Computed values

According to HSE, a threefold-coordinated Ge atom with one dangling bond and three Ge neighbours, near the interface between SiO2 and Ge(001) (1.1 Å into the Ge from interface 2, total charge +1, reaction: Ge-H + H in a bond of the channel → bare Ge + H2) (remark: one path at one site in one model; not checked against measurements) has an energy of the initial state relative to the neutral dangling bond alone, H2 in the gas and a hole at the valence edge of Ge of 0.31 eV and an energy of the transition state relative to the neutral dangling bond alone, H2 in the gas and a hole at the valence edge of Ge of 1.25 eV.